Calculated properties

Cr1 Rh4 (No. 87) by rMS-RPBEl → ΔH_f -0.1 eV per atom
In2Al3AsSb4 (R3m) by PBEsol → ΔH_f -0.1 eV per atom